Computed values

Crystal & System & Functional & Remark & Mean energy of the minority-spin Ce f level in the conduction band (above the valence band edge) [eV] & Bottom of the minority-spin Ce f level in the conduction band (above the valence band edge) [eV] & Top of the minority-spin Ce f level in the conduction band (above the valence band edge) [eV] & Filling of the minority-spin Ce f level in the conduction band [%] & Share on Ce of the minority-spin Ce f level in the conduction band [%] \\
\hline
monoclinic β-Ga2O3 (C2/m) with 4.17% of the Ga atoms replaced by Ce (1.6×10²¹ cm⁻³) & neutral dopant in a periodic supercell, site coordinated by 6 O, undoped r2SCAN lattice parameters, C_s site symmetry, without SOC & TASK on r2SCAN geometries & not checked against measurements; dopant states pin the Fermi level, so the carrier count is an estimate & 6.35 & 6.13 & 6.82 & 0.0 & 89 \\